{"formula": "monoclinic ordered Hf0.5Zr0.25Ti0.25O2", "sg": "P2, monoclinic", "case": "[001] axis strained uniaxially by +0.8%", "xc": "DFT (PBEsol)", "remark": "doubtful", "hole mass (harmonic mean over directions) [m_e]": 2.876}
{"formula": "tetragonal NaScHf2O6 (sodium scandium hafnium oxide)", "sg": "I-42m, tetragonal", "case": "at 8 GPa", "xc": "optB88-vdW", "hole mass (harmonic mean over directions) [m_e]": 1.250}
{"formula": "InBr3 (indium bromide)", "case": "2D slab", "xc": "DFT (PBEsol)", "hole mass (harmonic mean over directions) [m_e]": 0.927}
{"formula": "cubic ordered Ba0.5Sr0.5HfO3", "sg": "Fm-3m, cubic", "xc": "DFT (PBE)", "remark": "doubtful", "hole mass (harmonic mean over directions) [m_e]": 1.169}